r²SCAN predicts that tetragonal Ag3SbS4 (I-42m, #121) has a F_vib(50 K) of 27 meV atom⁻¹, a F_vib(100 K) of 20 meV atom⁻¹, a F_vib(200 K) of -7 meV atom⁻¹, a F_vib(298 K) of -44 meV atom⁻¹, a F_vib(600 K) of -202 meV atom⁻¹ and a F_vib(1000 K) of -469 meV atom⁻¹.
r2SCAN+U gives tetragonal CuCoFeF6 (P4_2nm, #102) a F_vib(50 K) of 47 meV atom⁻¹, a F_vib(100 K) of 45 meV atom⁻¹, a F_vib(200 K) of 33 meV atom⁻¹, a F_vib(298 K) of 11 meV atom⁻¹, a F_vib(600 K) of -94 meV atom⁻¹ and a F_vib(1000 K) of -292 meV atom⁻¹.
r2SCAN+rVV10 predicts that AuI (P42/ncm) has a F_vib(50 K) of 12 meV atom⁻¹, a F_vib(100 K) of 0.0 meV atom⁻¹, a F_vib(200 K) of -40 meV atom⁻¹, a F_vib(298 K) of -91 meV atom⁻¹, a F_vib(600 K) of -292 meV atom⁻¹ and a F_vib(1000 K) of -619 meV atom⁻¹.
r²SCAN predicts that tetragonal Na5TlF8 (I-4, #82) has a F_vib(50 K) of 41 meV atom⁻¹, a F_vib(100 K) of 39 meV atom⁻¹, a F_vib(200 K) of 24 meV atom⁻¹, a F_vib(298 K) of 1 meV atom⁻¹, a F_vib(600 K) of -114 meV atom⁻¹ and a F_vib(1000 K) of -324 meV atom⁻¹.
r2SCAN+U+rVV10 gives hexagonal CsNiCl3 (P6_3/mmc, #194) a F_vib(50 K) of 27 meV atom⁻¹, a F_vib(100 K) of 21 meV atom⁻¹, a F_vib(200 K) of -2 meV atom⁻¹, a F_vib(298 K) of -36 meV atom⁻¹, a F_vib(600 K) of -183 meV atom⁻¹ and a F_vib(1000 K) of -439 meV atom⁻¹.
r²SCAN gives hexagonal Ba3InCl3F6 (P6_3/m, #176) a F_vib(50 K) of 35 meV atom⁻¹, a F_vib(100 K) of 31 meV atom⁻¹, a F_vib(200 K) of 12 meV atom⁻¹, a F_vib(298 K) of -17 meV atom⁻¹, a F_vib(600 K) of -148 meV atom⁻¹ and a F_vib(1000 K) of -381 meV atom⁻¹.
r²SCAN gives NiCr2S4 (C2/m) a F_vib(50 K) of 45 meV atom⁻¹, a F_vib(100 K) of 43 meV atom⁻¹, a F_vib(200 K) of 32 meV atom⁻¹, a F_vib(298 K) of 11 meV atom⁻¹, a F_vib(600 K) of -94 meV atom⁻¹ and a F_vib(1000 K) of -291 meV atom⁻¹.
r²SCAN predicts that triclinic RbNbO3 has a F_vib(50 K) of 58 meV atom⁻¹, a F_vib(100 K) of 55 meV atom⁻¹, a F_vib(200 K) of 40 meV atom⁻¹, a F_vib(298 K) of 17 meV atom⁻¹, a F_vib(600 K) of -90 meV atom⁻¹ and a F_vib(1000 K) of -288 meV atom⁻¹.
r2SCAN+U gives Ba3NiSb2O9 (P63/mmc) a F_vib(50 K) of 56 meV atom⁻¹, a F_vib(100 K) of 53 meV atom⁻¹, a F_vib(200 K) of 40 meV atom⁻¹, a F_vib(298 K) of 19 meV atom⁻¹, a F_vib(600 K) of -84 meV atom⁻¹ and a F_vib(1000 K) of -277 meV atom⁻¹.
r2SCAN+rVV10 predicts that CaSnI4 (C2/m) has a F_vib(50 K) of 14 meV atom⁻¹, a F_vib(100 K) of 4 meV atom⁻¹, a F_vib(200 K) of -31 meV atom⁻¹, a F_vib(298 K) of -78 meV atom⁻¹, a F_vib(600 K) of -267 meV atom⁻¹ and a F_vib(1000 K) of -577 meV atom⁻¹.
r²SCAN gives L21 Ni2MnSn a F_vib(50 K) of 28 meV atom⁻¹, a F_vib(100 K) of 24 meV atom⁻¹, a F_vib(200 K) of 4 meV atom⁻¹, a F_vib(298 K) of -27 meV atom⁻¹, a F_vib(600 K) of -165 meV atom⁻¹ and a F_vib(1000 K) of -409 meV atom⁻¹.
r²SCAN predicts that rhombohedral TlIO3 (R3m, #160) has a F_vib(50 K) of 47 meV atom⁻¹, a F_vib(100 K) of 40 meV atom⁻¹, a F_vib(200 K) of 16 meV atom⁻¹, a F_vib(298 K) of -17 meV atom⁻¹, a F_vib(600 K) of -156 meV atom⁻¹ and a F_vib(1000 K) of -398 meV atom⁻¹.
r2SCAN+U predicts that cubic Ba2MnIrO6 (Fm-3m, #225) has a F_vib(50 K) of 49 meV atom⁻¹, a F_vib(100 K) of 46 meV atom⁻¹, a F_vib(200 K) of 32 meV atom⁻¹, a F_vib(298 K) of 9 meV atom⁻¹, a F_vib(600 K) of -102 meV atom⁻¹ and a F_vib(1000 K) of -307 meV atom⁻¹.
r²SCAN predicts that orthorhombic Ca2(PO4)Cl (Pbcm, #57) has a F_vib(50 K) of 74 meV atom⁻¹, a F_vib(100 K) of 73 meV atom⁻¹, a F_vib(200 K) of 63 meV atom⁻¹, a F_vib(298 K) of 46 meV atom⁻¹, a F_vib(600 K) of -41 meV atom⁻¹ and a F_vib(1000 K) of -210 meV atom⁻¹.
r2SCAN+U predicts that tetragonal MnZr(AsO4)2 (I-4m2, #119) has a F_vib(50 K) of 74 meV atom⁻¹, a F_vib(100 K) of 73 meV atom⁻¹, a F_vib(200 K) of 64 meV atom⁻¹, a F_vib(298 K) of 49 meV atom⁻¹, a F_vib(600 K) of -34 meV atom⁻¹ and a F_vib(1000 K) of -197 meV atom⁻¹.
r2SCAN+rVV10 predicts that B1 RbCl has a F_vib(50 K) of 17 meV atom⁻¹, a F_vib(100 K) of 9 meV atom⁻¹, a F_vib(200 K) of -22 meV atom⁻¹, a F_vib(298 K) of -64 meV atom⁻¹, a F_vib(600 K) of -239 meV atom⁻¹ and a F_vib(1000 K) of -532 meV atom⁻¹.
r2SCAN+rVV10 gives monoclinic LaYIn2Se4 (P2/m, #10) a F_vib(50 K) of 17 meV atom⁻¹, a F_vib(100 K) of 9 meV atom⁻¹, a F_vib(200 K) of -21 meV atom⁻¹, a F_vib(298 K) of -63 meV atom⁻¹, a F_vib(600 K) of -238 meV atom⁻¹ and a F_vib(1000 K) of -528 meV atom⁻¹.
r²SCAN predicts that orthorhombic SrPtO3 (Cmcm, #63) has a F_vib(50 K) of 64 meV atom⁻¹, a F_vib(100 K) of 63 meV atom⁻¹, a F_vib(200 K) of 53 meV atom⁻¹, a F_vib(298 K) of 37 meV atom⁻¹, a F_vib(600 K) of -51 meV atom⁻¹ and a F_vib(1000 K) of -223 meV atom⁻¹.
r²SCAN predicts that cubic Sc4Ru7Ge6 (Im-3m, #229) has a F_vib(50 K) of 32 meV atom⁻¹, a F_vib(100 K) of 29 meV atom⁻¹, a F_vib(200 K) of 12 meV atom⁻¹, a F_vib(298 K) of -16 meV atom⁻¹, a F_vib(600 K) of -144 meV atom⁻¹ and a F_vib(1000 K) of -373 meV atom⁻¹.
r2SCAN+rVV10 predicts that monoclinic CuSO4 (P2_1/m, #11) has a F_vib(50 K) of 88 meV atom⁻¹, a F_vib(100 K) of 86 meV atom⁻¹, a F_vib(200 K) of 76 meV atom⁻¹, a F_vib(298 K) of 60 meV atom⁻¹, a F_vib(600 K) of -22 meV atom⁻¹ and a F_vib(1000 K) of -183 meV atom⁻¹.
r²SCAN gives monoclinic LaMnOTe2 (C2/m, #12) a F_vib(50 K) of 28 meV atom⁻¹, a F_vib(100 K) of 23 meV atom⁻¹, a F_vib(200 K) of 0.0 meV atom⁻¹, a F_vib(298 K) of -34 meV atom⁻¹, a F_vib(600 K) of -180 meV atom⁻¹ and a F_vib(1000 K) of -433 meV atom⁻¹.
r2SCAN+U gives tetragonal TiTaVO6 (P4_2nm, #102) a F_vib(50 K) of 69 meV atom⁻¹, a F_vib(100 K) of 68 meV atom⁻¹, a F_vib(200 K) of 60 meV atom⁻¹, a F_vib(298 K) of 45 meV atom⁻¹, a F_vib(600 K) of -37 meV atom⁻¹ and a F_vib(1000 K) of -200 meV atom⁻¹.
r²SCAN gives monoclinic Ba2YBiO6 (C2/m, #12) a F_vib(50 K) of 49 meV atom⁻¹, a F_vib(100 K) of 46 meV atom⁻¹, a F_vib(200 K) of 31 meV atom⁻¹, a F_vib(298 K) of 8 meV atom⁻¹, a F_vib(600 K) of -104 meV atom⁻¹ and a F_vib(1000 K) of -310 meV atom⁻¹.
r²SCAN gives B1 MgSe a F_vib(50 K) of 31 meV atom⁻¹, a F_vib(100 K) of 27 meV atom⁻¹, a F_vib(200 K) of 9 meV atom⁻¹, a F_vib(298 K) of -20 meV atom⁻¹, a F_vib(600 K) of -152 meV atom⁻¹ and a F_vib(1000 K) of -386 meV atom⁻¹.
r2SCAN+U predicts that trigonal ZnInMoF6 (P312, #149) has a F_vib(50 K) of 42 meV atom⁻¹, a F_vib(100 K) of 38 meV atom⁻¹, a F_vib(200 K) of 20 meV atom⁻¹, a F_vib(298 K) of -7 meV atom⁻¹, a F_vib(600 K) of -131 meV atom⁻¹ and a F_vib(1000 K) of -354 meV atom⁻¹.
r²SCAN gives monoclinic BaBOF3 (P2_1/c, #14) a F_vib(50 K) of 76 meV atom⁻¹, a F_vib(100 K) of 74 meV atom⁻¹, a F_vib(200 K) of 62 meV atom⁻¹, a F_vib(298 K) of 44 meV atom⁻¹, a F_vib(600 K) of -48 meV atom⁻¹ and a F_vib(1000 K) of -224 meV atom⁻¹.
r2SCAN+rVV10 predicts that hexagonal ordered Ba1.5Sr1.5BiN (P6_3/mmc, #194) has a F_vib(50 K) of 23 meV atom⁻¹, a F_vib(100 K) of 15 meV atom⁻¹, a F_vib(200 K) of -14 meV atom⁻¹, a F_vib(298 K) of -53 meV atom⁻¹, a F_vib(600 K) of -219 meV atom⁻¹ and a F_vib(1000 K) of -498 meV atom⁻¹.
r²SCAN predicts that β-Y2Si2O7 has a F_vib(50 K) of 84 meV atom⁻¹, a F_vib(100 K) of 83 meV atom⁻¹, a F_vib(200 K) of 75 meV atom⁻¹, a F_vib(298 K) of 61 meV atom⁻¹, a F_vib(600 K) of -14 meV atom⁻¹ and a F_vib(1000 K) of -167 meV atom⁻¹.
r²SCAN predicts that Cd4Al6O12Te (I-43m) has a F_vib(50 K) of 75 meV atom⁻¹, a F_vib(100 K) of 72 meV atom⁻¹, a F_vib(200 K) of 62 meV atom⁻¹, a F_vib(298 K) of 44 meV atom⁻¹, a F_vib(600 K) of -43 meV atom⁻¹ and a F_vib(1000 K) of -213 meV atom⁻¹.
r²SCAN predicts that Fe3C-type Pd3Si has a F_vib(50 K) of 33 meV atom⁻¹, a F_vib(100 K) of 29 meV atom⁻¹, a F_vib(200 K) of 10 meV atom⁻¹, a F_vib(298 K) of -19 meV atom⁻¹, a F_vib(600 K) of -152 meV atom⁻¹ and a F_vib(1000 K) of -387 meV atom⁻¹.
r²SCAN gives RbYS4 (P4/nbm) a F_vib(50 K) of 36 meV atom⁻¹, a F_vib(100 K) of 32 meV atom⁻¹, a F_vib(200 K) of 14 meV atom⁻¹, a F_vib(298 K) of -14 meV atom⁻¹, a F_vib(600 K) of -143 meV atom⁻¹ and a F_vib(1000 K) of -372 meV atom⁻¹.
r²SCAN predicts that trigonal Ac2O3 (P-3m1, #164) has a F_vib(50 K) of 42 meV atom⁻¹, a F_vib(100 K) of 39 meV atom⁻¹, a F_vib(200 K) of 23 meV atom⁻¹, a F_vib(298 K) of -3 meV atom⁻¹, a F_vib(600 K) of -123 meV atom⁻¹ and a F_vib(1000 K) of -339 meV atom⁻¹.